[RPBE] TaWC₂ [#123]: calculated band-gap energy = 0.00 eV